DFT results

hexagonal LiGd$_{3}$SiS$_{7}$ (P6$_{3}$); r2SCAN; m$_{n}$* parallel to the (001) plane: 1.6 m_0; electron effective mass m$_{e}$* along the c direction: 1.1 m_0
Li2Ca4Si4O13 (P-1); r2SCAN; effective mass m$_{n}$* for electrons 6° away from the a axis: 0.49 m_0; electron effective mass at 11° from the b axis: 0.53 m_0; electron effective mass at 8° from the normal to the ab plane: 0.54 m_0
MgZrV2O6 (P1); r2SCAN+U; electron effective mass at 14° from the b axis: 12 m_0; electron effective mass at 13° from the normal to the ab plane: 23 m_0; electron effective mass along a direction 23° from [110]: 48 m_0
CaMgGeO4 (Pnma); r2SCAN; electron effective mass m$_{e}$* along the c direction: 0.41 m_0; electron effective mass along [010]: 0.46 m_0; electron effective mass along a: 0.47 m_0
Rb6PbCl8 (R-3); r2SCAN+rVV10; m$_{n}$* parallel to the (001) plane: 2.3 m_0; electron effective mass m$_{e}$* along the c direction: 3.8 m_0
HfZrO4 (I41md); r2SCAN; m$_{n}$* parallel to the (001) plane: 0.80 m_0; electron effective mass m$_{e}$* along the c direction: 2.1 m_0
rhombohedral K$_{4}$VBr$_{6}$ (R$\bar{3}$c); r2SCAN+U+rVV10; m$_{n}$* parallel to the (001) plane: 9.2 m_0; electron effective mass m$_{e}$* along the c direction: 8.9 m_0
Ba2TiTe4 (P21/m); r2SCAN+rVV10; electron effective mass along [010]: 1.1 m_0; m$_{e}$* at 17° from c: 1.6 m_0; conduction-band effective mass 17° off the bc-plane normal: 7.5 m_0
Pb8O5(PO4)2 (C2/m); r2SCAN+rVV10; electron effective mass along a direction 3° from [10$\bar{1}$]: 0.28 m_0; electron effective mass perpendicular to that direction: 0.44 m_0
trigonal Li$_{2}$Pb$_{2}$WO$_{6}$ (P$\bar{3}$); r2SCAN+rVV10; m$_{n}$* parallel to the (001) plane: 0.77 m_0; electron effective mass m$_{e}$* along the c direction: 0.53 m_0
brownmillerite-type Ca$_{2}$FeGaO$_{5}$; r2SCAN+U; electron effective mass along a: 13 m_0; electron effective mass m$_{e}$* along the c direction: 24 m_0
tetragonal Ba$_{3}$Br$_{2}$F$_{4}$ (I4/mmm); r2SCAN; m$_{n}$* parallel to the (001) plane: 0.46 m_0; electron effective mass m$_{e}$* along the c direction: 1.7 m_0
monoclinic RbPuNbO$_{6}$ (C2); r2SCAN; electron effective mass along a: 27 m_0; electron effective mass along [010]: 29 m_0
monoclinic CaGeI$_{4}$ (C2/m); r2SCAN+rVV10; electron effective mass along [010]: 0.20 m_0; electron effective mass at 13° from the normal to the ab plane: 0.67 m_0; effective mass m$_{n}$* for electrons 13° away from the a axis: 1.5 m_0
RbIn(SeO3)2 (Pnma); r2SCAN; electron effective mass along [010]: 0.41 m_0; electron effective mass along a: 0.47 m_0; electron effective mass m$_{e}$* along the c direction: 0.72 m_0
Nd2MoO6 (I41/acd); r2SCAN; m$_{n}$* parallel to the (001) plane: 2.8 m_0
rhombohedral MnIn$_{2}$SnCl$_{6}$ (R$\bar{3}$); r2SCAN+U+rVV10; m$_{n}$* parallel to the (001) plane: 0.92 m_0; electron effective mass m$_{e}$* along the c direction: 0.55 m_0
tetragonal tetracarbonyldichloroosmium(II) (P4$_{2}$/mnm); r2SCAN+rVV10; m$_{n}$* parallel to the (001) plane: 3.9 m_0
orthorhombic Rb$_{2}$Mg$_{5}$P$_{4}$ (Cmcm); r2SCAN; electron effective mass m$_{e}$* along the c direction: 0.23 m_0; electron effective mass along [010]: 0.23 m_0; electron effective mass along a: 0.26 m_0
triclinic CsPt(SO$_{4}$)$_{2}$ (P$\bar{1}$); r2SCAN; electron effective mass along a: 2.9 m_0
tetragonal ordered Ba$_{0.8}$Ca$_{0.2}$ZrO$_{3}$ (P4/mmm); r2SCAN; m$_{n}$* parallel to the (001) plane: 0.53 m_0; electron effective mass m$_{e}$* along the c direction: 0.74 m_0
C2H5N3S2 (P21); r2SCAN+rVV10; electron effective mass along a direction 5° from [101]: 2.2 m_0; electron effective mass along [010]: 6.7 m_0; effective mass m$_{n}$* for electrons 23° away from the a axis: 17 m_0
RbUH2Br8 (P-1); r2SCAN+rVV10; electron effective mass along a direction 13° from [1$\bar{1}$0]: 7.2 m_0; electron effective mass along a direction 19° from [11$\bar{1}$]: 16 m_0; m$_{e}$* at 19° from c: 31 m_0
orthorhombic RbNb$_{3}$O$_{8}$ (Pmmn); r2SCAN; electron effective mass along a: 0.59 m_0; electron effective mass along [010]: 0.86 m_0
LaTaN3 (P21/c); r2SCAN; electron effective mass along [010]: 0.41 m_0; conduction-band effective mass 3° off the bc-plane normal: 1.2 m_0; m$_{e}$* at 3° from c: 12 m_0
trigonal CsPbInCl$_{6}$ (P312); r2SCAN+rVV10; m$_{n}$* parallel to the (001) plane: 1.4 m_0; electron effective mass m$_{e}$* along the c direction: 1.1 m_0
CsCl3 (R-3m); r2SCAN+rVV10; m$_{n}$* parallel to the (001) plane: 16 m_0; electron effective mass m$_{e}$* along the c direction: 0.41 m_0
monoclinic glycine silver nitrate (P2$_{1}$/c); r2SCAN+rVV10; conduction-band effective mass 4° off the bc-plane normal: 1.8 m_0; electron effective mass along [010]: 2.0 m_0; m$_{e}$* at 4° from c: 4.6 m_0
C4H9ClO2S (P21/c); r2SCAN+rVV10; conduction-band effective mass 4° off the bc-plane normal: 5.2 m_0; electron effective mass along [010]: 5.3 m_0; m$_{e}$* at 4° from c: 8.4 m_0
orthorhombic BaCuF$_{5}$ (Imma); r2SCAN; electron effective mass along [010]: 1.8 m_0
triclinic dichloroquinacridone (P$\bar{1}$); r2SCAN+rVV10; electron effective mass along a direction 2° from [1$\bar{1}$0]: 2.2 m_0; electron effective mass along a direction 28° from [110]: 3.5 m_0; electron effective mass at 3° from the normal to the ab plane: 24 m_0
triclinic C$_{9}$H$_{11}$BO$_{4}$ (P$\bar{1}$); r2SCAN+rVV10; effective mass m$_{n}$* for electrons 5° away from the a axis: 2.3 m_0; electron effective mass along a direction 7° from [01$\bar{1}$]: 7.0 m_0; electron effective mass along a direction 15° from [011]: 22 m_0